DFT results

wurtzite ZnSe, (101̄0) facet, t_film = 10.4 Å
functional: r2SCAN meta-GGA
nearest-neighbor distance averaged over all atoms: 2.398 angstrom
film thickness t from the outermost nuclear positions: 8.482 angstrom
shortest interatomic contact: 2.329 angstrom